DFT results

formula, space group, method, mean Bader atomic volume of titanium [Å³], mean Bader atomic volume of sulfur [Å³]
TiS, P-6m2, r2SCAN meta-GGA, 10.7, 18.9